DFT results

Calculations on O on N's site next to Y on Al's site in wurtzite AlN (P63mc) (charge -1, atom: Y with 4 N at 2.17 to 2.88 Å and 1 O at 2.18 Å, part of the defect) with HSE06 ΔSCF on r2SCAN geometries (remark: such values missed their lab check, which had only other elements) yield an Y 3d BE shift referenced to the yttrium-on-aluminum defect with charge 0 of -1.13 eV.

With PBEsol ΔSCF on r2SCAN geometries, we obtain for the Y_Ca-F_i complex in calcium fluoride (Fm-3m) (charge 0, atom: Y with 9 F at 2.27 to 2.37 Å, part of the defect) (remark: such values missed their lab check, which had only other elements) an Y 3d BE shift referenced to the yttrium-on-calcium defect with charge +1 of -0.64 eV.

Calculations on the Na_Sn-Y_Sn complex in α-tin monoxide (charge 0, atom: Y with 4 O at 2.16 to 2.24 Å, part of the defect) with PBEsol ΔSCF on r2SCAN geometries (remark: such values missed their lab check, which had only other elements; less sure, as charge may have moved towards the hole) yield an Y 3d BE shift referenced to the yttrium-on-tin defect with charge +1 of -0.35 eV.

With HSE06 ΔSCF on r2SCAN geometries, we obtain for the F_O-Y_Al complex in alpha-alumina (R-3c) (charge +1, atom: Y with 8 O at 2.03 to 3.06 Å and 1 F at 2.39 Å, part of the defect) (remark: such values missed their lab check, which had only other elements) an Y 3d BE shift referenced to the yttrium-on-aluminum defect with charge 0 of 0.73 eV.